First-principles data

When Pt2AgCuAl6 [No. 156] is calculated with r2SCAN, the density of states within about 0.2 eV of the Fermi level is 0.185 states/eV per atom.
When Na2AlBO4 [No. 82] is calculated with HSE06, the calculated band gap is 6.56 eV.
We ran optB88-vdW on Hg2Zn2STe3 [No. 47] (remark: doubtful: it includes the strain energy of another functional's geometry) and found that its formation energy is -0.10 eV/atom.
Measurements on S (native sulfur, Fddd) find a band gap of 2.6 eV (approximate). We ran HSE06+D3(BJ) on S [P42/mnm] and found that its calculated band gap is 0.00 eV.
We ran GW (G0W0@PBE) on Pb5SO8 [P21/c] (+2% biaxial strain in the (001) plane) and found that its calculated smallest direct gap is 3.182 eV.
When Pd6Mn5Fe [C2/m] is calculated with HSE06 (remark: not the ground state), the calculated band gap is 0.00 eV.
When CuCNSe [No. 186] is calculated with PBEsol, the static dielectric constant is 5.8.
When FeRh3 [P63/mmc] (on the lattice of NbRh3) is calculated with PBEsol, the net magnetic moment is 0.88 μB/atom.